Simulation summary

CsAuSe2O8 (P-1) by PBE0 => theoretical E_g 4.43 eV